{"compound": "RbCuO", "space_group": "I4/mmm", "method": "AK13", "mean electronic relative permittivity": 3.211, "long-wavelength refractive index (mean over directions)": 1.792}
{"compound": "TiPtAuCu", "space_group": "I-4m2", "method": "WC", "computed band gap [eV]": 0.00}
{"compound": "Ruddlesden-Popper Ba2SnO4", "space_group": "I4/mmm", "system": "ε_[001] = +1%, uniaxial", "method": "HSE06 hybrid DFT", "computed smallest direct gap [eV]": 4.720, "energy relative to the unstrained cell [meV/atom]": 0.709, "uniaxial stress, positive in tension [GPa]": 1.480}
{"compound": "ordered Mg1.5Zn0.5IrSi", "space_group": "P3m1", "method": "DFT (PBEsol)", "elastic constant C33 [GPa]": 174.3, "elastic constant C44 [GPa]": 70.16, "Poisson's ratio (Hill average)": 0.251, "longitudinal speed of sound in a polycrystal [km/s]": 5.476, "transverse speed of sound in a polycrystal [km/s]": 3.155, "elastic Debye temperature [K]": 414.7}
{"compound": "Cs2AcLaTeS3", "space_group": "Pm", "method": "DFT (PBEsol)", "hole mass (harmonic mean over directions) [m_e]": 0.614, "shear modulus (Hill average) [GPa]": 18.08, "Young's modulus (Hill average) [GPa]": 45.83, "Poisson's ratio (Hill average)": 0.268, "longitudinal speed of sound in a polycrystal [km/s]": 3.360}
{"compound": "Cu2Ga3", "space_group": "P-3m1", "method": "PET-OMAD-S (machine-learned potential)", "lowest optical phonon at the zone centre (negative if imaginary) [cm⁻¹]": 76.18}
{"compound": "CaVO3", "space_group": "R-3c", "method": "PBEsol+DMFT", "largest lasting moment of a d shell in the paramagnet [μB]": 0.401, "largest instantaneous moment of a d shell [μB]": 1.571, "mass enhancement of the quasiparticles": 1.645}
{"compound": "TaIr", "space_group": "I41/amd", "method": "DFT (PBEsol)", "elastic constant C13 [GPa]": 221.3, "elastic constant C33 [GPa]": 397.6, "elastic constant C44 [GPa]": 112.8, "Drude plasma energy (mean over directions) [eV]": 5.309, "Drude plasma energy (in the basal plane) [eV]": 5.424, "Drude plasma energy (along c) [eV]": 5.072}
{"compound": "CdAs2", "space_group": "I4122", "system": "-2.25% uniaxial strain along [110], other dimensions held", "method": "TM", "uniaxial stress, positive in tension [GPa]": -1.935}
{"compound": "Y2LuAlO", "space_group": "P4/mmm", "method": "optB86b-vdW", "volume [Å³ per atom]": 20.3}
{"compound": "ordered AgZnAl0.5Ga0.5Te3", "space_group": "P1", "system": "external pressure of 1.5 GPa", "method": "HSE06 hybrid DFT", "computed smallest direct gap [eV]": 1.244}
{"compound": "ordered Sn0.6Ge0.4S2", "space_group": "P-3m1", "system": "(0001) in-plane biaxial strain of -2.4%", "method": "DFT-LDA", "volume [Å³ per atom]": 20.1}
{"compound": "wurtzite MgTe", "experimental value": "band gap 3.49 eV (β, wurtzite, direct)", "method": "revPBE0", "computed smallest direct gap [eV]": 4.061}
{"compound": "CaSn2Se3", "space_group": "P-3m1", "method": "PET-MAD-S 1.6 (machine-learned potential)", "volume [Å³ per atom]": 27.3}
{"compound": "Bi2Se5", "space_group": "Fdd2", "method": "r2SCAN50", "computed smallest direct gap [eV]": 2.928}
{"compound": "ZnHfO3", "space_group": "R-3", "method": "DFT-LDA", "remark": "doubtful: it includes the strain energy of another functional's geometry", "energy of formation [eV per atom]": -2.96}
{"compound": "SrMgO4", "space_group": "C2", "method": "DFT (PBEsol)", "volume [Å³ per atom]": 12.1}
{"compound": "Sr2CaPd3Si6", "space_group": "C2/m", "system": "in the Sr2CaNi3Si6 lattice", "method": "r2SCAN meta-GGA", "mean distance to the nearest neighbour [Å]": 2.534, "mean distance from the Pd site to its 6 nearest neighbours [Å]": 2.374}
{"compound": "TaN", "space_group": "P-62m", "method": "r2SCAN meta-GGA", "density of states within about 0.4 eV of the Fermi level [states/eV per atom]": 0.102}
{"compound": "Cr3WSb8", "space_group": "P422", "system": "-1.2% biaxial strain in the (110) plane", "method": "HSE06 hybrid DFT", "density of states within about 0.4 eV of the Fermi level [states/eV per atom]": 0.406, "spin polarisation near the Fermi level [%]": 20.08, "largest spin moment on one atom [μB]": 4.118, "energy relative to the unstrained cell [meV/atom]": 3.100, "mean in-plane stress, positive in tension [GPa]": -1.882}
{"compound": "MgYAuAg", "space_group": "F-43m", "method": "HSEsol", "computed band gap [eV]": 0.00}
{"compound": "AlLaZnIn2", "space_group": "I-4m2", "method": "PBEsol+D3(BJ)", "density of states within about 0.2 eV of the Fermi level [states/eV per atom]": 0.340}
{"compound": "Si5C3", "space_group": "Amm2", "method": "TM", "volume [Å³ per atom]": 12.0}
{"compound": "Ti2N2O", "space_group": "I4/mmm", "method": "DFT (PBEsol)", "remark": "doubtful", "mean electronic relative permittivity": 9.440, "lattice thermal conductivity along the c axis at 300 K [W/(m K)]": 21.60, "long-wavelength refractive index (mean over directions)": 3.072}
{"compound": "MgIn2SnAs4", "space_group": "I-42m", "system": "+1.5% (001) biaxial strain, out-of-plane dimension fixed", "method": "r2SCAN meta-GGA", "remark": "without LO-TO splitting", "top optical phonon [cm⁻¹]": 274}
{"compound": "ordered Mg0.4Cd0.6Se0.4Te0.6", "space_group": "Imm2", "system": "external pressure of 2 GPa", "method": "DFT (PBEsol)", "remark": "doubtful", "static permittivity": 9.5}
{"compound": "YGa2AlN4", "space_group": "Pmm2", "system": "on the lattice of ScGa2AlN4", "method": "r2SCAN meta-GGA", "remark": "without LO-TO splitting", "top optical phonon [cm⁻¹]": 798}
{"compound": "ordered Ba0.5Sr0.5NbO3", "space_group": "Fm-3m", "system": "external pressure of 7.5 GPa", "method": "PBEsol+DMFT", "largest lasting moment of a d shell in the paramagnet [μB]": 0.167, "largest instantaneous moment of a d shell [μB]": 1.486, "mass enhancement of the quasiparticles": 1.203}
{"compound": "CsClF2", "space_group": "R-3m", "method": "DFT-LDA", "mean electronic relative permittivity": 2.115, "long-wavelength refractive index (mean over directions)": 1.454, "birefringence (extraordinary less ordinary index)": 0.193}
{"compound": "ZnCdAl2Br8", "space_group": "P1", "method": "rVV10", "remark": "doubtful", "hole mass (harmonic mean over directions) [m_e]": 1.935}
{"compound": "KMnSe2", "space_group": "I-4m2", "method": "BEEF-vdW", "density of states within about 0.2 eV of the Fermi level [states/eV per atom]": 0.449, "mean Fermi velocity [10⁵ m/s]": 3.205, "spin polarisation near the Fermi level [%]": 100, "largest spin moment on one atom [μB]": 3.873}
{"compound": "Ta3NbMo2C6", "space_group": "P3m1", "method": "HISS", "density of states within about 0.4 eV of the Fermi level [states/eV per atom]": 0.306}